Simulation summary

HSE06-D3(BJ) on r2SCAN+rVV10 geometries run on parallel bilayer of GaSe-type AlS on GaS midway between AbbA BccB and AbbA CaaC stacking, stacking listed bottom to top, anions in uppercase, layers strained to a common in-plane lattice constant (remark: not checked against measurements; sensitive to the layer spacing, which this method didn't relax) finished: stacking energy relative to AbbA BccB = 16.18 meV per unit cell
RPBE//r2SCAN+rVV10 run on F-covered bixbyite In2O3(111) with 3.4 F atoms per nm², reaction In* + F* + iPrOH(g) → In(OiPr)* + HF(g) at a top In atom (originally bonded to 3 O and 3 F), cell area 1.78 nm² (remark: not checked against measurements) finished: ligand uptake energy (negative = exothermic) = 0.42 eV
r2SCAN molecular dynamics run on clean Al(110) + 1.1 F/nm², recoil ejection of F from the surface, single recoil event of 6.581 eV, outermost F knocked outward at 0° to the surface normal, 1 F-Al bond to the substrate, 0.90 nm² supercell at 0 K (remark: the fragment may still share charge with the slab where its flight was stopped) finished: vertical rise Δz of F at 6.87 fs = 0.54 Å, vertical rise Δz of F at 14.92 fs = 1.07 Å, vertical rise Δz of F at 22.86 fs = 1.51 Å, vertical rise Δz of F at 34.17 fs = 2.04 Å, vertical rise Δz of F at 47.46 fs = 2.58 Å, vertical rise Δz of F at 59.46 fs = 3.02 Å
r2SCAN+rVV10 run on Si DB backed by three Si atoms near the Si(001)/Al2O3 interface, 0.5 Å into the Si from interface 2, the lower (001) face of Si against Al2O3, total charge 0, reaction: Si• + H2 → Si-H + H (remark: one path at one site in one model; the same calculation in HSE06 missed its lab check) finished: reaction energy for infinitely separated reactants and products = 1.15 eV